bare W(110) slab, reaction Ru(C6H6)(chd) → C12H13Ru* + H* (by C-H scission; Ru(C6H6)(chd) = (benzene)(1,3-cyclohexadiene)ruthenium), cell footprint 1.13 nm², gas pressure set to 10 Pa | transition-state theory on r²SCAN+rVV10 (remark: this method missed its lab check on sticking probabilities) | lg(k_rev/s⁻¹), T = 250 °C: -3.4 | log10 of the reaction probability at 250 °C: 0.0
amorphous Al2O3 with 7.2 OH/nm², reaction O-H* + Mo(NtBu)2(NMe2)2 → O-Mo(NtBu)2(NMe2)* + HNMe2 (Mo(NtBu)2(NMe2)2 = bis(tert-butylimido)bis(dimethylamido)molybdenum) at a full inhibitor layer of acetylacetone (enol) (bound by Hacac + OH* → C5H7O2* + H2O; 3.6 per nm²), less one molecule per cell,, cell footprint 1.11 nm², gas pressure set to 10 Pa | transition-state theory on HSE06-D3(BJ)//r²SCAN+rVV10 (remark: not checked against measurements; a lower path may exist; one patch of a glass that a learned potential made; the slab has a lower form; with estimated vibrations) | lg(k_rev/s⁻¹), T = 250 °C: 9.5 | log10 of the reaction probability at 250 °C: -22.0
bare Ru(0001), reaction Hf(NMe2)4 → C8H23HfN4* + H* (by C-H scission; Hf(NMe2)4 = tetrakis(dimethylamido)hafnium) at a full inhibitor layer of hexafluoroacetylacetone (enol) (bound by Hhfac → C5HO2F6* + ½ H2; 2.5 per nm²), 1.57 nm² cell, gas at 10 Pa | transition-state theory on r²SCAN+rVV10 (remark: not checked against measurements; a product has no bond to the surface, and might desorb; the inhibitors move aside, over an unknown barrier; with estimated vibrations) | lg(k_rev/s⁻¹), T = 250 °C: 2.0
bare Mo(110) slab, reaction MoCl5 → MoCl4* + Cl* at a full inhibitor layer of (dimethylamino)trimethylsilane (bound by SiMe3(NMe2) → SiC5H14N* + ½ H2; 2.0 per nm²), cell footprint 1.54 nm², gas pressure set to 10 Pa | transition-state theory on r²SCAN+rVV10 (remark: not checked against measurements; from a constrained structure, not a true saddle; the inhibitors move aside, over an unknown barrier; with estimated vibrations) | lg(k_rev/s⁻¹), T = 400 °C: 10.4 | log10 of the reaction probability at 400 °C: 0.0
bare Cu(111), reaction Hf(OiPr)4 → C12H27HfO4* + H* (by C-H scission; Hf(OiPr)4 = tetraisopropoxohafnium) at a full inhibitor layer of butanethiol (bound by BuSH → C4H9S* + ½ H2; 6.1 per nm²), less one molecule per cell,, 1.48 nm² cell, gas at 10 Pa | transition-state theory on rev-vdW-DF2//r²SCAN+rVV10 (remark: not checked against measurements; a surface atom is drawn up, over an unknown barrier; an unconfirmed saddle; with estimated vibrations) | lg(k_rev/s⁻¹), T = 250 °C: 7.8
amorphous SiO2 with 4.1 OH/nm², reaction O-H* + HfCp(NMe2)3 → O-Hf(C5H5)(NMe2)2* + HNMe2 (HfCp(NMe2)3 = (cyclopentadienyl)tris(dimethylamido)hafnium) at a full inhibitor layer of methanesulfonic acid (bound by MeSO3H + OH* → CH3SO3* + H2O; 3.4 per nm²), less one molecule per cell,, cell footprint 1.45 nm², gas pressure set to 10 Pa | transition-state theory on rev-vdW-DF2//r²SCAN+rVV10 (remark: not checked against measurements; a spectator ligand has slipped on or left its metal; an unconfirmed saddle; one patch of a glass that a learned potential made; the slab has a lower form; with estimated vibrations) | lg(k_rev/s⁻¹), T = 250 °C: 11.0
amorphous HfO2 with 6.7 OH/nm², reaction O-H* + Ru(EtCp)2 → O-Ru(EtCp)* + EtCpH (Ru(EtCp)2 = bis(ethylcyclopentadienyl)ruthenium), cell footprint 1.19 nm², gas pressure set to 10 Pa | transition-state theory on r²SCAN+rVV10 (remark: this method missed its lab check on sticking probabilities; one patch of a glass that a learned potential made) | lg(k_rev/s⁻¹), T = 250 °C: 6.2 | log10 of the reaction probability at 250 °C: -13.0
disordered RuO2 on Ru(0001) with an OH density of 3.8 nm⁻² (ruthenium native-oxide model), reaction Ru(EtCp)2 → C14H17Ru* + H* (by C-H scission; Ru(EtCp)2 = bis(ethylcyclopentadienyl)ruthenium) at a full inhibitor layer of (dimethylamino)trimethylsilane (bound by SiMe3(NMe2) + H* → SiC3H9* + C2H7N; 2.5 per nm²), cell footprint 1.57 nm², gas pressure set to 10 Pa | transition-state theory on rev-vdW-DF2//r²SCAN+rVV10 (remark: not checked against measurements; a product has no bond to the surface, and might desorb; from a constrained structure, not a true saddle; its electronic state is in doubt; one patch of a glass that a learned potential made; with estimated vibrations) | lg(k_rev/s⁻¹), T = 250 °C: 8.2